1. Mo (space group Im-3m), randomly placed S atoms on Mo sites, 3.0 per 100 lattice sites: r²SCAN on PBEsol geometries approximate Mo share of the projected DOS at the Fermi level 99 %, approximate S share of the projected DOS at the Fermi level 1 %